Simulation summary

formula	case	method	remark	result
clean (0001) surface of cobalt	I atom (bonded to 3 Co of the surface; one of 4 alike) of reacted SiI4 (split into Si (on Co) and 4 × I (on Co)), adsorbate coverage of 1.19 per nm²	PBEsol ΔSCF on r²SCAN+rVV10 geometries	its lab check passed, but had no case like this; other products may be lower	I 3d5/2 core-level binding energy (CLBE, Fermi-level reference, aligned to one measured peak) 619.53 eV
hydroxylated m-ZrO₂(-111) slab with 4.5 bridge-bonded OH per nm² of surface	I atom (bonded to Si) of intact adsorbed SiH2I2, adsorbate coverage of 0.75 per nm²	r²SCAN ΔSCF on r²SCAN+rVV10 geometries	its lab check passed, but had no case like this; at best metastable, as a reacted form is lower; a bond of the surface opens	I 3d5/2 core-level binding energy (CLBE, from the surface's pre-adsorption vacuum level, aligned to one measured peak) 623.27 eV
OH/H-terminated Si₀.₅Ge₀.₅(100) (OH on Si and H on Ge of each dimer, alternating sides along the row)	I atom (bonded to Si of the surface) of reacted SiH2I2 (split into H2ISi (on Ge) and I (on Si)), adsorbate coverage of 0.82 per nm²	HSE06 ΔSCF on r²SCAN+rVV10 geometries	its lab check passed, but had no case like this; one random arrangement of the alloy; other products may be lower	I 3d5/2 core-level binding energy (CLBE, from the surface's pre-adsorption vacuum level, aligned to one measured peak) 624.26 eV